DFT results

Q: What does PBEsol ΔSCF on r2SCAN+rVV10 geometries give for an Al atom (bonded to H and 2 C, and to O of the surface) of intact adsorbed AlHMe2 on amorphous Al2O3 with 7.2 OH per nm² (coverage 0.90 per nm²) (remark: not checked against measurements; one small patch, and a learned potential made the glass; the surface is metastable, as it has a lower form; a bond of the surface opens)?
A: The core-level Al 2p3/2 binding-energy shift (relative to Al bonded to H and 2 C in gaseous AlHMe2) is -2.21 eV.

Task: estimate the RPBE ΔSCF on r2SCAN+rVV10 geometries result for a surface Al atom (bonded to 6 Ru and Al, and to O of the adsorbate; 0.1 Å above the adsorbate-free surface's top heavy atom; one of 2 alike) beside reacted O2 (split into 2 × O (on Al and Ru)) on clean RuAl(110) surface (adsorbed at an areal density of 1.00/nm²) (remark: its lab check passed, but had no case like this; other products may be lower).
Answer: aluminum 2p3/2 core-electron binding energy shift (ΔCEBE) from the same level in the substrate 0.48 eV

Task: estimate the r2SCAN ΔSCF on r2SCAN+rVV10 geometries result for an Al atom (bonded to 3 C, and to N of the surface) of intact adsorbed AlMe3 on clean AlN(10-10) surface (adsorbed at an areal density of 1.08/nm²) (remark: not checked against measurements; at best metastable, as a reacted form is lower).
Answer: E_B(Al 2p3/2) − E_B(Al 2p3/2, Al bonded to 3 C in gaseous AlMe3) -1.53 eV, initial-state part of the Al 2p3/2 shift (relative to Al bonded to 3 C in gaseous AlMe3) -0.05 eV and final-state (screening) part of the Al 2p3/2 shift (relative to Al bonded to 3 C in gaseous AlMe3) -1.48 eV

Task: estimate the r2SCAN ΔSCF on r2SCAN+rVV10 geometries result for a surface Al atom (bonded to 6 Ni and 4 Al, and to C of the adsorbate; level with the adsorbate-free surface's top heavy atom) beside reacted InMe3 (split into C2H6In (on Al and Ni) and CH3 (on Al and Ni)) on clean NiAl(110) surface (adsorbed at an areal density of 1.08/nm²) (remark: its lab check passed, but had no case like this; other products may be lower).
Answer: aluminum 2p3/2 core-electron binding energy shift (ΔCEBE) from the same level in the substrate 0.25 eV, initial-state term of ΔE_B(Al 2p3/2) relative to the substrate line 0.32 eV and Al 2p3/2 XPS shift due to final-state effects, measured from the substrate's own peak -0.07 eV